| Compound | Theory | Remark | Standard deviation over sites beside voids of the lowest single-hop barrier (charge 0, N2 moves to another place) [eV] |
|---|---|---|---|
| interstitial N$_2$ molecule in amorphous In-Ga-Zn oxide (In:Ga:Zn = 2:1:3) | r2SCAN meta-GGA | a learned potential made the glass; not checked against measurements; a lower hop is often missed; one hop doesn't show how mobile it is | 0.54 |